Calculated properties

Q: What does rev-vdW-DF2 give for HfSSe (P3m1) (+1% biaxial strain in the (0001) plane)?
A: The volume is 23.5 Å³ per atom.